Computed values

crystal	symmetry	system	functional	remark	average electron effective mass [m₀]
Ga2 In2 S1 Te3	R3m	-	PBE+D3(BJ)	-	1.09
Bi2 Sb2 Se1 Te5	Cm	-	r²SCAN	doubtful: the gap is so narrow that the bands may be inverted	0.16
Al1 Ga1 In1 P3	Imm2	-	PBE	-	0.13
Mg2TiSiO6	Cm	-	PBE	-	2.58
Al4Sb3As	P-43m	-	LDA	-	0.16
MgZn4SeTe4	Imm2	-	PBE	-	0.10
scandium trichloride (ScCl3)	R-3	isolated sheet, 4L	r²SCAN+rVV10	-	2.14
Pt1 S2 Se2 Sn1	-	isolated sheet	r²SCAN	-	0.50